formula  case  theory  remark  result
Rh segregated to the coincidence interface between Mo(001) and TiN(001)  one solute atom per 0.79 nm², matched at 8:9 surface cells, rotated by 45°, TiN strained by -0.7% and -0.7%  r2SCAN  not checked against measurements; an idealized interface, with no sites tried inside the TiN  impurity segregation energy from substitutional solution in bulk molybdenum, energetically most favourable site (negative if bound) -2.61 eV
nickel at the coincidence-lattice interface of molybdenum (110) with the tantalum-terminated (0001) face of WC-type TaN  substituting on the most open Mo site, one solute atom per 1.05 nm², matched at 15:14 surface cells, rotated by 0.4°, TaN strained by 1.4% and -0.7%  r2SCAN  not checked against measurements; an idealized interface, with no sites tried inside the TaN  solute binding energy relative to a substitutional site in bulk Mo, negative if bound -0.20 eV
Zr at the coincidence interface of Mo(110) with Si-terminated 3C-SiC(111)  substituting for Mo 1.0 Å from the interface plane, one solute atom per 0.84 nm², matched at 6:5 surface cells, rotated by 19.5°, SiC strained by 2.3% and 0.2%  r2SCAN  not checked against measurements; an idealized interface, with no sites tried inside the SiC  solute binding energy relative to a substitutional site in bulk Mo, negative if bound -0.91 eV
Au at the Σ11 (332)[1-10] symmetric tilt grain boundary in bcc Mo  substituting for Mo 2.5 Å from the boundary plane, one solute atom per 0.93 nm²  r2SCAN  this method missed its lab check  solute binding energy relative to a substitutional site in bulk Mo, negative if bound -0.99 eV
zinc at the coincidence-lattice interface of molybdenum (110) with the oxygen-terminated (0001) face of α-quartz SiO<sub>2</sub>  substituting on the most open Mo site, one solute atom per 1.19 nm², matched at 17:6 surface cells, rotated by 4.7°, SiO2 strained by -0.9% and -4.3%  r2SCAN  not checked against measurements; an idealized interface, with no sites tried inside the SiO2; the partner has distorted  solute binding energy relative to a substitutional site in bulk Mo, negative if bound 0.04 eV
V at the coincidence interface of Mo(110) with β-Si3N4(0001)  substituting for Mo 1.2 Å from the interface plane, one solute atom per 1.05 nm², matched at 15:2 surface cells, rotated by 19.5°, Si3N4 strained by 3.6% and 1.5%  r2SCAN  not checked against measurements; an idealized interface, with no sites tried inside the Si3N4  solute binding energy relative to a substitutional site in bulk Mo, negative if bound -0.05 eV